{"formula": "monoclinic LuSeO3F(010)", "sg": "P21/m", "case": "slab thickness = 6.9 Å", "xc": "r²SCAN", "electron affinity [eV]": 2.22}
{"formula": "clinopyroxene InNaGe2O6", "case": "neutral O vacancy (3-fold site), simulation box of 40 atoms", "xc": "HSE06", "calculated widest gap near the Fermi level [eV]": 3.503, "calculated gap between filled and empty levels [eV]": 3.503}
{"formula": "monoclinic Sn4AuSb", "sg": "C2/c", "xc": "PBEsol", "calculated band gap [eV]": 0.00}
{"formula": "Y2HfN3", "sg": "P-3m1", "case": "(11-20) surface, 10.0 Å film", "xc": "BEEF-vdW", "work function [eV]": 3.13}
{"formula": "monoclinic Cu6Ag6Ru3Co", "sg": "Pm", "xc": "r²SCAN", "remark": "doubtful", "energy of formation [eV/atom]": 0.28}
{"formula": "MoAu5", "sg": "Amm2", "xc": "HSE06", "net moment [μB/atom]": 0.26}
{"formula": "monoclinic VTiW2O8", "sg": "P2/m", "case": "neutral O vacancy (next to 2 V and 1 W), vs. pure elements, 24 atoms/cell", "xc": "r²SCAN", "remark": "not the ground state", "defect formation energy [eV]": 5.98}
{"formula": "BaY2O2", "sg": "I4/mmm", "case": "(101) surface, 7.7 Å film", "xc": "r²SCAN", "surface energy [J/m2]": 0.71}
{"formula": "monoclinic Nb3TaP4", "sg": "Cm", "case": "neutral Ta antisite on the Nb site (site 2 of 3), vs. pure elements, 24 atoms/cell", "xc": "r²SCAN", "defect formation energy [eV]": 0.18}
{"formula": "beta-indium(II) selenide", "case": "substitutional Si on the In site, on 1 of 16 sublattice sites", "xc": "PET-OMat-S+D3(BJ) (machine-learned potential)", "substitution energy [eV]": 1.19}
{"formula": "hexagonal Sn2CoMg6", "sg": "P-62m", "case": "neutral Sn antisite on the Mg site (8-fold site), vs. pure elements, 27 atoms/cell", "xc": "HSE06", "remark": "doubtful: it includes the strain energy of another functional's geometry", "defect formation energy [eV]": -1.50}
{"formula": "AlInPt4Y2", "case": "(10-10)-cut slab, about 8 Å thick, with nickel in place of the outermost platinum", "xc": "r²SCAN", "calculated band gap [eV]": 0.00}
{"formula": "monoclinic CuKH2", "sg": "C2/m", "xc": "r²SCAN", "lattice constant a [Å]": 11.12, "lattice constant b [Å]": 4.625, "lattice constant c [Å]": 5.664}
{"formula": "Ti2Sn2SSe7", "sg": "P1", "xc": "rVV10", "density of states within about 0.4 eV of the Fermi level [states/eV per atom]": 0.418}
{"formula": "monoclinic Ga3AlSe4TeS", "sg": "Pm", "xc": "HSE06", "mean distance from Ga to its 4 nearest neighbours [Å]": 2.444, "mean distance from Al to its 4 nearest neighbours [Å]": 2.422}
{"formula": "monoclinic Sn3HfO8", "sg": "Cm", "case": "substitutional In on the Sn site (site 1 of 3), on 1 of 9 sublattice sites", "xc": "r2SCAN+D3(BJ)", "net spin moment of the cell [μB]": 1, "largest spin moment on one atom [μB]": 0.528}
{"formula": "monoclinic PdSiS2Se", "sg": "C2/m", "case": "substitutional Bi on the Se site, on 1 of 6 sublattice sites", "xc": "vdW-DF-C09", "net spin moment of the cell [μB]": 0.990, "largest spin moment on one atom [μB]": 0.169}
{"formula": "orthorhombic Ga2Zn2Hf", "sg": "Cmcm", "xc": "optPBE-vdW", "calculated band gap [eV]": 0.00}
{"formula": "tetragonal Ir4RuW5(101)", "sg": "P4/mmm", "case": "slab thickness = 10.9 Å", "xc": "SG4", "density of states within about 0.2 eV of the Fermi level [states/eV per atom]": 0.797}
{"formula": "TiPdNiSn", "sg": "F-43m", "case": "(110) surface, 11.0 Å film", "xc": "PBEsol", "density of states within about 0.2 eV of the Fermi level [states/eV per atom]": 0.902}
{"formula": "rhombohedral WSiC2(11-20)", "sg": "R3m", "case": "slab thickness = 9.3 Å", "xc": "LDA", "work function [eV]": 4.87}
{"formula": "triclinic CdLi2SiSeS2Te", "sg": "P1", "xc": "HSE06", "calculated band gap [eV]": 2.71}
{"formula": "tetragonal dipalladium silicide (Pd2Si)", "sg": "P4/nmm", "case": "substitutional Al on the Si site, on 1 of 8 sublattice sites", "xc": "r²SCAN", "lattice constant a [Å]": 3.749, "lattice constant c [Å]": 6.270, "mean distance from the doped site to its 9 nearest neighbours [Å]": 2.612, "change in volume per atom [%]": 0.323}
{"formula": "monoclinic SnZrS3Se", "sg": "Cm", "xc": "rVV10", "energy of formation [eV/atom]": -0.97}
{"formula": "hexagonal CoZrC(10-10)", "sg": "P-62m", "case": "slab thickness = 20.6 Å", "xc": "HSE06", "remark": "doubtful: the cells may be in different spin or electronic states, so their differences needn't come from the stated change", "work function [eV]": 3.50}
{"formula": "tetragonal silver tantalate", "xc": "HSEsol", "calculated smallest direct gap [eV]": 3.118}
{"formula": "Hf2ZrS4Se2", "case": "neutral Zr vacancy in a sheet, 36-atom cell, from the pure elements", "xc": "PBEsol", "defect formation energy [eV]": 7.45}
{"formula": "tetragonal Al6CuNi4Pt", "sg": "P4mm", "case": "neutral Pt antisite on the Al site (next to 6 Al, 2 Cu and 6 Ni), vs. pure elements, 24 atoms/cell", "xc": "vdW-DF2", "remark": "doubtful: it includes the strain energy of another functional's geometry", "defect formation energy [eV]": 0.54}
{"formula": "tetragonal Pd8W(110)", "sg": "I4/mmm", "case": "slab thickness = 11.6 Å", "xc": "r²SCAN", "calculated band gap [eV]": 0.00}
{"formula": "rhombohedral Ni3Pt2Co2(11-20)", "sg": "R-3m", "case": "slab thickness = 6.5 Å", "xc": "PET-OMat-S (machine-learned potential)", "surface energy [J/m2]": 2.23}
{"formula": "trigonal RuSc6P2", "sg": "P31m", "case": "neutral Sc vacancy (12-fold site), simulation box of 27 atoms", "xc": "r2SCAN+D3(BJ)-ATM", "density of states within about 0.4 eV of the Fermi level [states/eV per atom]": 0.824}
{"formula": "AlB3As4", "sg": "R3m", "case": "(11-20) surface, 7.0 Å film", "xc": "SG4", "remark": "doubtful: it includes the strain energy of another functional's geometry", "surface energy [J/m2]": 0.97}